Calculated properties

Within rev-vdW-DF2, the elementary step MoHF5* + * → MoF5* + H* on Mo(110) (remark: the saddle is mainly another motion than the bond's breaking) is found to have a Mo-H bond length in the transition state (breaking bond) of 1.77 Å and a ZPVE correction to the forward barrier height of 0.02 eV. Within rev-vdW-DF2, the band of the rock of CH3 bonded to Si (the 2nd highest in wavenumber of 3 such; one mode per cell) at the reacting site after the step O-H* + SiMe3(OEt) → O-SiMe2(OEt)* + CH4 on α-cristobalite SiO2(101) surface with 4.9 single silanol groups per nm² (cell area 1.6 nm²) (remark: such values missed their lab check in r2SCAN+rVV10; the product may have lower forms) is found to have a harmonic vibrational frequency of 719 1/cm. Within r2SCAN+rVV10, a gain peak (mostly the O-H stretch of hydrogen-bonded OH bonded to two Al and Ru; the lower in wavenumber of 2 such) in the infrared difference spectrum (after less before, reacting groups only, field normal to the surface, 20 cm-1 line width) of the step O-H* + Ru(EtCp)2 → O-Ru(EtCp)* + EtCpH on hydroxylated α-Al2O3(0001), with 15.3 bridging OH per nm² (1.4 nm² cell) (remark: not checked against measurements; the product may have lower forms) is found to have an IR intensity gained per cell (single-line equivalent at equal height) of 8.2 km/mol. the reaction Cu(acac)2(g) + Si2H6(g) → Cu(s) + 2 SiH3OC(CH3)(CHC(CH3)(O))(g) (acac: acetylacetonate) was studied in ωB97M-V with measured sublimation enthalpies (remark: this method missed its lab check), where its reaction enthalpy at 298 K equals -1.63 eV. Si3H8(ads) → SiH3SiH2SiH2(ads) + H(ads) on Si-terminated CoSi2(111), CH2CHCH2-precovered at 6.3 nm⁻² (surface cell area 1.12 nm²) was studied in optB88-vdW//rev-vdW-DF2 (remark: the same calculation in rev-vdW-DF2 missed its lab check on clean surfaces' barriers; the barrier may be too high, as the path starts above the reactants' lowest state; the surface itself rearranges; the layer rearranges into a higher form than its reference, and a lower one may exist; the search may have missed a lower arrangement of the layer; a lower path may have been missed; only an estimate, as no saddle converged), where its apparent activation energy relative to the gas-phase reactant equals 0.77 eV. the aqueous complexation reaction [Mn(H2O)6]³⁺ + NO3⁻ = [Mn(HNO3)(OH)(H2O)4]²⁺ + H2O (ligand, in any protonation state: nitrate) was studied in PBE0-D3(BJ)/SMD//B3LYP-D4 with no outer waters (remark: the same calculation in ωB97M-V/SMD missed its lab check; the method's mean absolute error on like measurements is 10.0 log units), where its binding constant expressed as log10 K at 25 °C equals 5.2. Within PBEsol on r2SCAN+rVV10 geometries, the short-circuited TiN(111)/Pca2_1-Hf0.5Zr0.5O2(001)/TiN(111) heterostructure with each electrode terminated by its Ti plane (8-cation-layer single-domain film, chemically ordered alloy, rock-salt TiN electrodes strained to match it, abrupt interfaces, polarization relative to cubic fluorite, N-enriched top interface (1/2 atom added per outermost cation), polarized toward the top electrode) (remark: not checked against measurements; a band edge is near the Fermi level in r2SCAN+rVV10, so carriers may spill into the film) is found to have an out-of-plane electric field E_film (negative if opposed to the polarization P) of -2.6 MV/cm. Within RPBE on rescaled r2SCAN geometries, Ar trapped at a vacancy of Al in CoAl (Pm-3m) (Ar next to 8 Co and 6 Al, including the vacancy's formation, Ar taken from Ar gas, removed Al referred to the pure element) (remark: not checked against measurements; run without spin, though r2SCAN would give the crystal moments) is found to have a dissolution energy neglecting zero-point vibrations of 9.60 eV and an impurity solution energy after r2SCAN zero-point correction of 9.63 eV. Within DFT (r2SCAN), Mg substituting for Si at the coincidence interface of Si-terminated CoSi2(111) with β-Si3N4(0001) (one solute atom per 0.49 nm², matched at 4:1 surface cells, rotated by 0°, Si3N4 strained by -1.2% and -1.2%) (remark: this method missed its lab check; an idealized interface, with no sites tried inside the Si3N4; depends on the coverage, as the cell is narrow; the fracture surfaces are metastable) is found to have a Rice-Wang strengthening energy per solute atom (positive = strengthening, negative = embrittling), solute remaining on the CoSi2 surface of -0.36 eV and a segregation-induced change in W_sep per unit area (solute staying on the CoSi2 fracture surface) of -0.12 J/m2. Within ωB97M-V//ωB97X-D3(BJ), the entrance-channel complex of the gas-phase Nb(CH3)3Cl2 + Zn(C2H5)2 → Nb(C2H5)(CH3)2Cl2 + Zn(C2H5)(CH3) exchange reaction (multiplicity: singlet) (remark: not checked against measurements) is found to have a ΔH_298 with respect to the isolated reactants of -22.2 kJ/mol. Within DFT (r2SCAN), an O atom (bonded to 2 In, 1 Ga and 1 Zn; 3.99 Å from the defect) at interstitial H (charge +1; as a hydroxyl; nearest metals Zn at 2.4 Å, In at 2.5 Å, Zn at 2.7 Å, In at 2.8 Å and Ga at 2.8 Å) in non-crystalline In–Ga–Zn oxide with [In]:[Ga]:[Zn] = 3:1:2 (remark: not checked against measurements; a learned potential made the glass; without the cell's charged background, about 0.2 eV higher per unit of positive charge; with the core hole its sign may differ) is found to have an initial-state ΔBE(O 1s) vs. the O mean in the defect-free film of 0.12 eV and an initial-state O 1s core-level shift (CLS) from the same atom's binding energy in the pristine structure of -0.01 eV. A Zn atom (neighbours O at 1.96, 1.99 and 2.04 Å; nearest metal Zn at 2.79 Å; 5.29 Å from the defect) with the most spin in its sphere at an O vacancy holding one H (charge 0; as H on metal; the missing O was bonded to 4 Zn; nearest metals Zn at 1.9 Å, Zn at 2.1 Å, Zn at 2.1 Å, Zn at 2.7 Å and Zn at 3.3 Å) in amorphous In-Zn-O with In:Zn = 1:3 was studied in DFT (r2SCAN) (remark: not checked against measurements; a learned potential made the glass; the structure isn't a minimum in HSE06; it may ionize in a larger cell; the isotropic part lacks core polarization; this form is never the stable one in HSE06), where its ⁶⁷Zn isotropic hyperfine parameter A_iso equals 409 MHz, its smallest-magnitude principal component of the zinc-67 hyperfine interaction equals 399 MHz, its intermediate-magnitude ⁶⁷Zn A-tensor principal component equals 399 MHz and its ⁶⁷Zn HFC tensor principal value of greatest magnitude equals 429 MHz. La on Ta's site in Ta2C (P-3m1) (rich limits set by the pure elements or spontaneous vacancies, ignoring other compounds) was studied in RPBE on r2SCAN geometries (remark: not checked against measurements), where its dissolution energy of La from bulk La (Ta-rich) equals 4.54 eV and its dissolution energy of La from bulk La (C-rich) equals 3.55 eV. A substitutional Na dopant in diamond (C) (charge -2, spin 1/2, about C3v symmetry, nucleus: Na with 12 C at 1.86 to 2.57 Å, part of the defect, 1.86 Å from the atom with the most spin) was studied in PBEsol on HSE06 geometries (remark: not a gapped ground state in this method; the isotropic part lacks core polarization), where its isotropic ²³Na HFCC equals -5.20 MHz and its b(²³Na) [A∥ = a + 2b] equals 13.4 MHz. Within PBEsol on r2SCAN+rVV10 geometries, a shorted capacitor of wurtzite Al0.67Sc0.33N (0001) between Mo(110) electrodes (8 cation planes thick, ordered alloy with zigzag chains of the rarer cation, bcc Mo strained to fit the film, single domain, with 1/3 O added for each outermost cation at its top interface, polarized toward the top interface) (remark: not checked against measurements; an interface reacted) is found to have a shift in the top-electrode electron injection barrier, referenced to the stoichiometric interface of -0.18 eV. Within DD-r2SCAN, Rh on Ga's site in zinc-blende GaAs (F-43m) (net spin 2 μB at charge 0 and 3 μB at charge -1) (remark: the spin is unsure; the carrier changes its orbital on the way; such barriers missed their lab check, and real ones can be far lower) is found to have a height of the crossing point above the initial-state minimum in the configuration coordinate diagram, electron capture at q = 0 of 0.48 eV, a Marcus-theory energy barrier to electron capture, initial charge 0 of 0.54 eV and a Marcus barrier height for hole trapping at the defect with charge -1 of 0.55 eV. Within DFT (r2SCAN), an O atom (bonded to 2 Ga and 1 Zn; to 2 Ga and 2 Zn without the defect; 2.90 Å from the defect) at an O vacancy (charge +2; the missing O was bonded to 2 Ga and 1 Zn; nearest metals Ga at 1.9 Å, Zn at 2.6 Å, Ga at 2.6 Å, Ga at 3.3 Å and Zn at 3.4 Å) in amorphous In-Ga-Zn oxide (In:Ga:Zn = 1:3:2) (remark: not checked against measurements; a learned potential made the glass; without the cell's charged background, about 0.2 eV higher per unit of positive charge; with the core hole its sign may differ) is found to have an initial-state ΔBE(O 1s) vs. the O mean in the defect-free film of 0.15 eV and an initial-state O 1s core-level shift (CLS) from the same atom's binding energy in the pristine structure of -0.31 eV. The ligand transfer F* + SnCl4 → Cl* + SnFCl3, which hands Cl to a top Hf atom (originally bonded to 6 F) on a-HfF4 (1.39 nm² surface cell) was studied in transition-state theory on r2SCAN+rVV10 (remark: this method missed its lab check on barriers; a higher saddle may lie on the way; a lower path may exist; one site of one small amorphous model; the products lie above the transition state), where its log10 of the rate per vacant site in s⁻¹ for barrier crossing from the gas phase, 1 Torr and 250 °C equals 4.0, its log10 of the rate per vacant site in s⁻¹ for barrier crossing from the gas phase, 1 Torr and 350 °C equals 3.3, its log10 of the unimolecular rate constant in s⁻¹ at 150 °C, adsorbed state to transition state equals 7.9, its log10 of the unimolecular rate constant in s⁻¹ at 250 °C, adsorbed state to transition state equals 8.7 and its log10 of the unimolecular rate constant in s⁻¹ at 350 °C, adsorbed state to transition state equals 9.3. the reaction Mo((CH3)3CN)2(N(CH3)2)2(g) + 2 SiH3N(CH3)2(g) → MoSi2(s) + 2 CH3C(CH2)CH3(g) + 4 CH3NCH2(g) + 6 H2(g) + N2(g) was studied in RPBE//rev-vdW-DF2 (remark: this method missed its lab check, putting depositions too far uphill), where its electronic energy of reaction equals 3.59 eV, its Δ_rG at 200 °C, p_i = 1 bar for every gas equals -4.09 eV, its Δ_rG at 300 °C, p_i = 1 bar for every gas equals -5.44 eV and its Δ_rG at 400 °C, p_i = 1 bar for every gas equals -6.80 eV. An O atom (neighbours Ga at 1.93 Å (which has 5 O), Zn at 2.08 Å (5 O), In at 2.18 Å (6 O), In at 2.34 Å (6 O)) in non-crystalline In–Ga–Zn oxide with [In]:[Ga]:[Zn] = 3:1:1 (non-defective cell, melt-quench realization 7, spectrum broadened by 1 eV, photon energies calibrated using the experimental ZnO peak) was studied in r2SCAN with half a core hole (remark: such values missed their lab check; a learned potential made the glass), where its O K-edge XAS peak position (5th of 5 peaks) equals 545.2 eV. An F atom (bonded to Ga of the surface; F-surface Ga 1.75 Å) of reacted SF6 (split into F3S (on N), F (on N) and 2 × F (on Ga)) on bare GaN(10-10) (coverage 1.01 per nm²) was studied in r2SCAN ΔSCF on r2SCAN+rVV10 geometries (remark: its lab check passed, but had no case like this; other products may be lower), where its F 1s binding energy (referenced to the vacuum level of the adsorbate-free surface, calibrated to one measured line) equals 688.48 eV. One Ne atom in Al3O3N (amorphous) (at one cell's bottleneck, in a ring of 5 Al, 1 N and 4 O atoms, centred 1.8 Å from the nearest atom of the undisturbed glass, closest contact Ne to O 2.22 Å) was studied in r2SCAN+rVV10 (remark: a learned potential made the glass; bonds of the glass change), where its length of the jump through the saddle point equals 3.1 Å, its greatest start-to-end displacement of an atom of the glass matrix in the activated hop equals 0.4 Å, its hopping barrier for that one jump from its shallower minimum, using coarser settings equals 0.06 eV and its E_m of that single hop from its lower-energy site (coarser settings) equals 0.73 eV. zinc blende ZnS doped with 4.17% Mg on the cation sites (relaxed lattice parameters and positions (zero stress), one Zn46Mg2S48 SQS, no configurational averaging) was studied in DFT-LDA (remark: not checked against measurements), where its a-axis lattice parameter equals 5.309 Å. The reaction Pb* + 2 F* + SiCl4(g) → Pb vacancy + PbFCl(g) + SiFCl3(g) at a top Pb atom (originally bonded to 7 F) on (111) surface of β-PbF2 (1.35 nm² surface cell) was studied in HSE06-D3(BJ)//r2SCAN+rVV10 (remark: r2SCAN+rVV10 missed its lab check on which materials etch; may include a rearrangement of the surface; the vacancy's form may be peculiar to r2SCAN+rVV10), where its net reaction energy per atom removed equals 2.29 eV. Within harmonic transition-state theory on RPBE//rev-vdW-DF2, SiH2I2* dissociating to SiH2I* + I* on Ni/Si-terminated NiSi(111) at 1.9 acac/nm² (1.54 nm² cell, acac: acetylacetonate) (remark: no saddle was found on the path) is found to have a log10 of the reverse rate constant in s⁻¹ at 300 °C, per site at unit coverages of 1.9. Within LDA on r2SCAN+rVV10 geometries, a zero-bias MIM junction of FE ZrO2(001) (Pca2_1) with W(110) on both sides (8 cation planes thick, bcc W strained to fit the film, abrupt single-domain model, polarization counted from cubic fluorite, with 1/2 O removed and 1/2 F added for each outermost cation at its top interface) (remark: not checked against measurements) is found to have a shift in the average of the top and bottom electron barriers on switching the polarization from down to up of -0.09 eV and a net energy change on reversing the polarization from down to up of -0.10 J/m2. ZrO2:La (Pca2₁, 6.25% cation-site substitution, 1.56% of O sites vacant for charge balance) (uniform cation-plane-crossing switching path through Pbcm (oxygen crosses), (111) film, ε_biax = +1%, one quasirandom Zr30La2O63 cell) was studied in HSE06 on r2SCAN+rVV10 geometries (remark: not checked against measurements), where its polarization reversal barrier equals 156.6 meV per formula unit. Within DFT-LDA, an antiparallel bilayer of GaSe-type AlSe on GaSe in AbbA AccA stacking (atomic planes listed from the bottom, A/B/C for anions, layers strained to share one in-plane unit cell) (remark: not checked against measurements) is found to have a stacking energy relative to AbbA BaaB of 52.69 meV per unit cell, a spacing of the atomic planes bounding the van der Waals gap of 3.826 Å and a change in electrostatic potential from the bottom vacuum to the top vacuum of 12.8 mV. deposition of solid W from gaseous WCl6 and Zn(C2H5)2 by WCl6 + 6 Zn(C2H5)2 → W + 6 Zn(C2H5)Cl + 6 C2H4 + 3 H2, with all other species gaseous was studied in r2SCAN+rVV10//rev-vdW-DF2 (remark: this method missed its lab check, putting depositions too far uphill), where its electronic energy of reaction equals 0.73 eV, its Δ_rG at 200 °C, p_i = 1 bar for every gas equals -5.52 eV, its Δ_rG at 300 °C, p_i = 1 bar for every gas equals -6.64 eV and its Δ_rG at 400 °C, p_i = 1 bar for every gas equals -7.75 eV. An O atom (bonded to 2 Ga and 1 Zn; 1.75 Å from the defect) at interstitial H (charge -1; as a hydroxyl; nearest metals Ga at 2.3 Å, Ga at 2.6 Å, Ga at 2.7 Å, Zn at 3.0 Å and Ga at 3.2 Å) in amorphous Ga-Zn-O with Ga:Zn = 5:1 was studied in DFT (r2SCAN) (remark: not checked against measurements; a learned potential made the glass; metals trap two of the electrons; includes a lasting rearrangement of the glass; without the cell's charged background, about 0.2 eV higher per unit of positive charge; with the core hole its sign may differ), where its initial-state ΔBE(O 1s) vs. the O mean in the defect-free film equals -0.69 eV and its initial-state O 1s core-level shift (CLS) from the same atom's binding energy in the pristine structure equals -0.42 eV. the protonolysis reaction WBr5(g) + HCOOH(g) → W(HCOO)Br4(g) + HBr(g) was studied in transition-state theory with Eckart tunneling on r2SCAN-D4//ωB97X-D3(BJ) (remark: the same calculation in ωB97M-V missed its lab check on rates; strong spin-orbit coupling is left out), where its log10 of the high-pressure-limit rate constant (cm³ molecule⁻¹ s⁻¹) at 100 °C equals -15.9, its log10 of the high-pressure-limit rate constant (cm³ molecule⁻¹ s⁻¹) at 200 °C equals -15.6, its log10 of the high-pressure-limit rate constant (cm³ molecule⁻¹ s⁻¹) at 300 °C equals -15.4 and its log10 of the high-pressure-limit rate constant (cm³ molecule⁻¹ s⁻¹) at 400 °C equals -15.2. polar orthorhombic (Pca21) Hf0.5Zr0.5O2 with Zn on 6.25% of the cation sites and W on 6.25% of the cation sites (stress-free, one quasi-random Hf14Zr14Zn2W2O64 cell, single domain, axis 1 the long one and 3 along the polarization as counted from fluorite) was studied in hybrid DFT (HSE06) (remark: not checked against measurements), where its piezoelectric modulus d33 equals -1.8 pm/V, its piezoelectric modulus d31 equals -9.4 pm/V, its piezoelectric modulus d32 equals -1.6 pm/V, its piezoelectric modulus d15 equals -6.6 pm/V, its piezoelectric modulus d24 equals 6.5 pm/V and its effective piezoelectric coefficient d33,f of a clamped film along c equals -4.21 pm/V.